First-principles data

formula  symmetry  case  functional  remark  result
TiN(111), with a full layer of O in the places of the next N, after adsorbing 9.7 Cl per nm²  -  0.93 nm² cell  r²SCAN+rVV10  a rebuilt layer, which a real surface needn't reach  Q<sub>Bader</sub> (mean, before modification) of surface Ti that ends up bonded to 1 added Cl 2.09 e; avg. Bader partial charge, surface Ti carrying 1 added Cl, after modification 2.09 e; mean length of the intact back bonds to N, O before the modification (surface Ti bonded to 1 Cl of the added atoms) 2.058 Å; mean length of the intact back bonds to N, O after the modification (surface Ti bonded to 1 Cl of the added atoms) 2.013 Å
gaseous Ta(NMe2)3  -  name: tris(dimethylamido)tantalum  r²SCAN-D4//ωB97X-D3(BJ)  not checked against measurements; the ion is at best metastable  electron affinity (adiabatic) -0.02 eV; vertical detachment energy of the anion 0.18 eV
surface-fluorinated α-Al<sub>2</sub>O<sub>3</sub>(0001), 10.2 F nm⁻²  -  reaction Al* + 3 F* + 2 PMe3(g) → Al vacancy + AlF3(PMe3)2(g) at a top Al atom (originally bonded to 3 F and 3 O), in a rebuilt form of the surface, 1.37 nm² cell  ωB97M-V//r²SCAN+rVV10  not checked against measurements; the starting site has a lower form; the surface has many rebuilt forms, and lower ones may exist  overall reaction energy, normalized per atom removed 2.46 eV
free-standing Hf<sub>0.5</sub>Zr<sub>0.5</sub>O<sub>2</sub> slab (parent phase: tetragonal P42/nmc, orientation: (110), cation layers: 6)  -  indexed on a 3.6 × 3.6 × 5.2 Å cell, Hf and Zr in alternate planes, in-plane lattice relaxed, with areas as cut, bare  HSE06 on r²SCAN+rVV10 geometries  not checked against measurements; the k-mesh can miss a band edge  two-surface average ionization energy (IE) 8.39 eV; electron affinity averaged over both surfaces 3.33 eV; theoretical band-gap energy (counting any surface states) 5.07 eV
slab model of the orthorhombic Pca21 HfO<sub>2</sub> (101) surface (free-standing, 8 cation layers)  -  polar axis c, with 4 H2O taken up on each face per 36 Å² cell  r²SCAN+rVV10  not checked against measurements; it may have no barrier to the lower form; only metastable  mean d(M–O_3c) at the P⁻ surface 2.09 Å; mean Bader charge on O atoms coordinated to 3 cations on the negatively poled surface -1.31 e; average cation–OH bond length for 1-fold coordinated OH on the negative polar surface 2.08 Å; mean Bader charge of OH ligands bound to 1 cation on the face at the negative end of the polarization -0.67 e; average cation–OH bond length for 2-fold coordinated OH on the negative polar surface 2.14 Å; mean q<sub>Bader</sub> of OH bound to 2 cations (P− surface) -0.68 e
gaseous GaF3(thf)  -  name: trifluoro(tetrahydrofuran)gallium  ωB97X-D3(BJ)  -  zero-point energy 3.449 eV
clean tungsten (110) surface  -  reaction MoCl5 → MoCl4* + Cl* at a full inhibitor layer of benzotriazole (bound by benzotriazole → C6H5N3*; 2.0 per nm²), 1.48 nm² cell, gas at 10 Pa  transition-state theory on optB88-vdW//r²SCAN+rVV10  not checked against measurements; an unconfirmed saddle; the inhibitors move aside, over an unknown barrier; with estimated vibrations  lg(r<sub>net</sub> / s⁻¹) per site, competing pathways excluded, T = 250 °C 4.1; lg(r<sub>net</sub> / s⁻¹) per site, competing pathways excluded, T = 400 °C 4.1; lg(r<sub>net</sub> / s⁻¹) per site, competing pathways excluded, T = 550 °C 4.0
amorphous InGaZnO4 of low density (5.24 g/cm³)  -  In atom (bonded to 5 O at 2.05 to 2.22 Å), defect-free, quenched sample 6  r²SCAN with semicore states  such values missed their lab check, which had only other elements; a learned potential made the glass  ¹¹⁵In NQCC (C_Q) 177 MHz
gas-phase reaction [SbBr3]2 → 2 SbBr3  -  -  ωB97M-V//PBE0-D3(BJ)  not checked against measurements; the dimer is a loose pair  ΔH_298K of dissociation 28.2 kJ mol⁻¹; Gibbs free energy change of the reaction at 298 K and 1 bar -19 kJ mol⁻¹; Gibbs free energy change of the reaction at 500 K and 1 bar -57 kJ mol⁻¹; Gibbs free energy change of the reaction at 700 K and 1 bar -94 kJ mol⁻¹
gaseous MoH(O)2Cl  -  -  ωB97X-D3(BJ)  -  μ 1.49 D
c-elemental silicon  -  defect pair of substitutional aluminum and substitutional platinum (AlSi–PtSi), charge 0, spin 1/2, about C1 symmetry, nucleus: Si with 4 Si at 2.35 to 2.36 Å, 3.77 Å from the atom with the most spin  r²SCAN on HSE06 geometries  the isotropic part lacks core polarization  ²⁹Si isotropic hyperfine coupling constant -23.2 MHz; anisotropic ²⁹Si hyperfine constant b (A∥ = a + 2b) -4.27 MHz
amorphous Si<sub>3</sub>N<sub>4</sub> film surface with NH<sub>2</sub> and NH site densities of 4.3 and 4.3 nm⁻², respectively  -  reaction N-H* + MoO2Br2 → N-MoO2Br* + HBr at a full inhibitor layer of acetylacetone (enol) (bound by Hacac + NH2* → C5H7O2* + NH3; 3.4 per nm²), less one molecule per cell,, 1.16 nm² cell  r²SCAN+rVV10  not checked against measurements; from a constrained structure, not a true saddle; its edge-sharing tetrahedra may be unusually reactive; one patch of a glass that a learned potential made; the products lie above the transition state; the slab has a lower form  apparent barrier (transition state vs. separated reactants) 0.09 eV; shift of the transition-state energy by the inhibitor, inhibited less uninhibited surface, each at its best site 0.91 eV
bare Ru(0001)  -  reaction Ru(dmbd)(CO)3 → C9H9O3Ru* + H* (dissociative adsorption; dmbd = 2,3-dimethylbutadiene), 1.01 nm² cell  r²SCAN+rVV10  -  Bader charge of the reacting Ru atom at the transition state 0.07 e; Bader charge of the reacting C atom at the transition state -0.15 e; Bader charge of the reacting H atom at the transition state -0.06 e
cubic carbon  Fd-3m  in shear on (111) along [11-2], other stresses relaxed  r²SCAN  -  minimum phonon frequency over q-points commensurate with a small supercell at a shear strain of 28% (excluding acoustic modes at Γ, imaginary given as negative) 16.09 THz
ZB indium monoarsenide  -  tungsten interstitial (W<sub>i</sub>)  r²SCAN+rVV10  this charge state isn't settled  nearest-neighbor W-As distance (charge state +3) 2.53 Å
MoO(OH)F<sub>2</sub> adsorbed on the Mo (110) facet  -  -  rev-vdW-DF2  -  shortest adsorbate-surface Mo-Mo bond length 2.50 Å; minimum adsorbate–surface F–Mo distance 2.21 Å; minimum adsorbate–surface O–Mo distance 2.05 Å; largest Mo-F bond length inside the adsorbate 2.07 Å; Mo–O bond distance in the adsorbate 2.11 Å; O–H bond distance in the adsorbate 0.98 Å
amorphous SiO<sub>2</sub> film surface with an areal OH density of 4.1/nm²  -  tetrakis(dimethylamido)zirconium adsorbed on a full inhibitor layer of bis(dimethylamino)dimethylsilane (bound by SiMe2(NMe2)2 + H* → SiC4H12N* + C2H7N; 2.1 per nm²), less one molecule per cell,, 1.45 nm² cell  optB88-vdW//r²SCAN+rVV10  not checked against measurements; one patch of a glass that a learned potential made; the reference layer relaxed to a lower form; the slab has a lower form  adsorption energy for molecular (undissociated) adsorption, negative if favorable -1.14 eV
cubic metallic silver  Fm-3m  freestanding [111]-oriented nanowire, 0.56 nm in diameter,, 10 atoms per repeat  PBEsol on rescaled r²SCAN geometries  not checked against measurements; partly reconstructed from the ideal cut  energy ΔE above the bulk crystalline phase (T = 0 K) 0.920 eV atom⁻¹; effective surface energy γ<sub>eff</sub> at 0 K (excess energy per nominal area) 1.22 J/m²
a-InGaZnO (In:Ga:Zn = 1:1:4)  -  O atom (bonded to 1 Ga and 2 Zn; 3.68 Å from the defect) at an O vacancy holding one H (charge -1; as H on metal; the missing O was bonded to 4 Zn; nearest metals Zn at 1.1 Å, Zn at 1.6 Å, Zn at 2.2 Å, Zn at 3.2 Å and Zn at 3.3 Å)  r²SCAN  such values missed their lab check; a learned potential made the glass; metals trap two of the electrons, and in HSE06 such forms are almost never as stable as charge +1; includes a lasting rearrangement of the glass  C_Q (e²qQ/h) of ¹⁷O 5.13 MHz; EFG asymmetry parameter η 0.44
YSi  Cmcm  jump of one host Y atom into a neighboring Y vacancy, 3.69 Å jump with fractional vector -0.5, -0.22, -0.5  RPBE  not checked against measurements  saddle-point energy relative to the initial state 2.03 eV
bixbyite diindium trioxide  Ia-3  defect pair of a carbon substitutional on oxygen and a carbon substitutional on oxygen (CO–CO), charge +2, C2 symmetry, atom: the other of the defect's two C, with 1 C and 2 In as neighbours  r²SCAN  -  largest principal self-force constant with all other atoms frozen 78.8 eV/Å²; middle eigenvalue of the on-site force-constant matrix with all other atoms held fixed 8.98 eV/Å²; on-site force constant along the softest direction (all other atoms fixed) 2.09 eV/Å²
reaction of SiF<sub>4</sub> with CH<sub>3</sub>OH to form SiF<sub>3</sub>OCH<sub>3</sub> and HF in the gas phase  -  -  PBE0-D3(BJ)//ωB97X-D3(BJ)  -  enthalpy of reaction at 298 K 25.4 kJ mol⁻¹
Ni2Si  Pnma  (111) surface, outer planes as cut: Ni/Si/Si/Ni2 at depths of 0.0/0.6/0.8/1.0 Å, axes: 5.0 × 3.7 × 7.0 Å  rev-vdW-DF2  not checked against measurements  surface energy per unit area (at mid-range chemical potentials) 2.15 J/m²; surface energy per unit area (Si-poor limit) 2.29 J/m²; surface energy per unit area (Si-rich limit) 2.00 J/m²
loss of I⁺ from gas-phase CHFI⁺ leaving neutral CHF  -  -  ωB97M-V//ωB97X-D3(BJ)  not checked against measurements  dissociation energy D_0 4.24 eV
tin at the coincidence-lattice interface of copper (111) with the tantalum-terminated (0001) face of WC-type TaN  -  one solute atom per 0.66 nm², matched at 4:3 surface cells, rotated by 30°, TaN strained by -0.6% and -0.6%  PBEsol  the same calculation in r2SCAN missed its lab check; an idealized interface, with no sites tried inside the TaN; the conductor would break within itself first  Rice-Wang embrittlement energy per solute atom, signed negative for embrittlers and positive for cohesion enhancers, solute ending up on the TaN fracture surface -1.23 eV
wurtzite zinc monoxide  P6<sub>3</sub>mc  arsenic substitutional on oxygen (AsO), charge 0, spin 1/2, about Cs symmetry, nucleus: As with 4 Zn at 2.33 to 2.35 Å, part of the defect and with the most spin  HSE06  the isotropic part lacks core polarization; in a test radical the isotropic part was over 25% off the all-electron value  ⁷⁵As isotropic hyperfine coupling constant a<sub>iso</sub> -70.1 MHz; ⁷⁵As anisotropic HFCC (A∥ − A<sub>iso</sub>)/2 209 MHz
Al(CH3CH(CH2)CH3)2(EtCp) adsorbed on Al/Ni-terminated NiAl(110)  -  -  rev-vdW-DF2  some starts fell apart, so it may be short-lived  vibrational zero-point energy change accompanying adsorption -0.06 eV; net Bader charge of the adsorbate -0.13 e; ΔΦ<sub>ads</sub> at an area of 1.64 nm² per adsorbate -0.43 eV; upper end of the adsorbate's harmonic vibrational spectrum 3125 cm^-1
Mg at the Cu(111)/α-Al<sub>2</sub>O<sub>3</sub>(0001) coincidence interface with Al-terminated α-Al<sub>2</sub>O<sub>3</sub>  -  one solute atom per 0.72 nm², matched at 13:4 surface cells, rotated by 13.9°, Al2O3 strained by -4.2% and -4.2%  r²SCAN  not checked against measurements; an idealized interface, with no sites tried inside the Al2O3; the cell's two interfaces act on each other across the thin layer  min E<sub>seg</sub> vs. substitutional solute in bulk Cu (E<sub>seg</sub> < 0: segregation favored) -2.25 eV
O vacancy near the amorphous HfO<sub>2</sub>/amorphous InGaZnO<sub>4</sub> interface  -  2.4 Å into the amorphous InGaZnO4 from interface 1, at a site bonded to 1 Ga + 2 In + 1 Zn  HISS  one site in one model; one charge is only metastable; the glass itself may hold the carrier; includes a wider rearrangement of the stack; not converged with the cell's size; a lower structure may be missing; the same calculation in HSE06 missed its lab check  (+2/0) charge transition level above the a-InGaZnO<sub>4</sub> VBM 3.78 eV
the gas-phase insertion RhCl(CO)2 + SiH2 → Rh(SiH2Cl)(CO)2  -  -  r²SCAN-D4//ωB97X-D3(BJ)  the same calculation in ωB97M-V missed its lab check on transition metals' reaction enthalpies; the bond is only partly broken in the product  enthalpy of reaction at 298 K -319.3 kJ mol⁻¹
SiO2 on Si0.75Ge0.25(001) strained to Si  -  Si dangling bond (backed by two Si and one Ge, a model of the Pb1 centre) near the interface, 1.0 Å into the Si0.75Ge0.25 from interface 1, total charge 0, reaction: Si• + HF → Si-F + H  HSE06 + transition-state theory with a kT/h prefactor  one path at one site in one model; a route with other bond changes is lower; an end point may not be fully relaxed; more than one step, with one saddle converged; not checked against measurements  base-10 logarithm of the reverse rate constant (s⁻¹) including zero-point energy at 125 °C -3.2; base-10 logarithm of the reverse rate constant (s⁻¹) including zero-point energy at 400 °C 3.6
wurtzite GaN with 33.3% Gd on the cation sublattice  -  (0001) film at -2% biaxial strain, one quasi-random Ga32Gd16N48 cell  r²SCAN  not checked against measurements  clamped static relative permittivity perpendicular to the c axis 11.93; ε<sub>33</sub>^S (static) 13.94